First-principles data

We ran r2SCAN+U on monoclinic Fe9Ca2O13 (space group C2/m, no. 12) and found that its enthalpy of formation is -1.9 eV per atom.
When antifluorite Na2O is calculated with r2SCAN, the enthalpy of formation is -1.4 eV per atom. Experimentally, Na2O (Fm-3m) has a formation enthalpy of -414.22 kJ/mol (298.15 K).
We ran r2SCAN+rVV10 on orthorhombic HfP2S6 (space group Fdd2, no. 43) and found that its enthalpy of formation is -0.8 eV per atom.
We ran r2SCAN+rVV10 on monoclinic AgOCN (space group P2_1/m, no. 11) and found that its enthalpy of formation is -0.3 eV per atom. In the lab, AgOCN (P21/m) shows a formation enthalpy of -95.4 kJ/mol.
We ran r2SCAN+rVV10 on tetragonal ThBa2S6 (space group P4_2/nmc, no. 137) and found that its enthalpy of formation is -1.9 eV per atom.
When monoclinic Zn2Si2As3P (space group C2, no. 5) is calculated with r2SCAN, the enthalpy of formation is -0.3 eV per atom.
We ran r2SCAN on orthorhombic Al2NiYb (space group Cmcm, no. 63) and found that its enthalpy of formation is -0.6 eV per atom.
When monoclinic GaLi5S4 (space group P2_1/m, no. 11) is calculated with r2SCAN, the enthalpy of formation is -1.4 eV per atom.
We ran r2SCAN on monoclinic BaI2·2H2O (space group C2/c, no. 15) and found that its enthalpy of formation is -1.4 eV per atom. Measurements on BaI2·2H2O (C2/c) find a formation enthalpy of -1218 kJ/mol for BaI2(H2O)2 (monoclinic, 298 K).
We ran r2SCAN on laurionite-type PbOHI and found that its enthalpy of formation is -1.1 eV per atom.
When CaY2O4 (space group Cmcm) is calculated with r2SCAN, the enthalpy of formation is -3.6 eV per atom.
When tetragonal Mn2PrBaO5 (space group P4/mmm, no. 123) is calculated with r2SCAN+U, the enthalpy of formation is -2.8 eV per atom.
When tetragonal VNbSr2O6 (space group I4/m, no. 87) is calculated with r2SCAN+U, the enthalpy of formation is -3.2 eV per atom.
When orthorhombic GaCu2SmSr2O7 (space group Ima2, no. 46) is calculated with r2SCAN, the enthalpy of formation is -2.4 eV per atom.
When monoclinic CdSO4·H2O (space group P2_1/c, no. 14) is calculated with r2SCAN, the enthalpy of formation is -1.4 eV per atom. In the lab, it shows a formation enthalpy of -296.26 kcal/mol for CdSO4(H2O)1 (298 K).
When monoclinic TiLa4O4Se4 (space group C2/m, no. 12) is calculated with r2SCAN, the enthalpy of formation is -3.0 eV per atom.
We ran r2SCAN on rhombohedral V3CrGaSe8 (space group R3m, no. 160) and found that its enthalpy of formation is -0.9 eV per atom.
When orthorhombic TiAl2O5 (space group Cmc2_1, no. 36) is calculated with r2SCAN, the enthalpy of formation is -3.3 eV per atom. In the lab, TiAl2O5 (Cmcm) shows a formation enthalpy of -2625.5 kJ/mol (298 K).
When monoclinic Mn3As2 (space group C2/m, no. 12) is calculated with r2SCAN, the enthalpy of formation is -0.4 eV per atom.
We ran r2SCAN on monoclinic LiUO5B (space group P2_1/c, no. 14) and found that its enthalpy of formation is -2.9 eV per atom.
We ran r2SCAN on monoclinic IrCa3O6 (space group P2_1/c, no. 14) and found that its enthalpy of formation is -2.4 eV per atom.
We ran r2SCAN on monoclinic Ti8Se3 (space group C2/m, no. 12) and found that its enthalpy of formation is -0.8 eV per atom.
We ran r2SCAN+U on Y2AlVO6 (space group P21/c) and found that its enthalpy of formation is -3.5 eV per atom.
We ran r2SCAN on tetragonal SrGeO4H2 (space group I-42d, no. 122) and found that its enthalpy of formation is -2.0 eV per atom.